Crystal	Case	Method	Remark	Areal density of contacts from the film's Hf to the electrode's Ru [per nm²]	Shortest length of contacts from the film's Hf to the electrode's Ru [Å]	Mean length of contacts from the film's Hf to the electrode's Ru [Å]	Areal density of contacts from the film's Zr to the electrode's Ru [per nm²]	Shortest length of contacts from the film's Zr to the electrode's Ru [Å]	Mean length of contacts from the film's Zr to the electrode's Ru [Å]
a shorted capacitor of polar (Pca21) Hf0.5Zr0.5O2 (001) between RuAl(110) electrodes	8 cation planes thick, ordered alloy, CsCl-type RuAl strained to fit the film, abrupt single-domain model, polarization counted from cubic fluorite, with 1 O added for each outermost cation at its top interface, polarized away from the top interface, at the interface that the polarization points away from	r²SCAN+rVV10	not checked against measurements; an electrode reconstructed	2.5	3.02	3.15	5.0	3.32	3.47